Simulation summary

With DD-RSH-CAM, we obtain for I at the Ge position in zinc-blende Ge$_{0.5}$Si$_{0.5}$ (F$\bar{4}$3m) a distance between I and its nearest neighbor Si in the -1 charge state of 2.63 Å and an off-center distance of the I dopant, charge state -1 of 0.15 Å.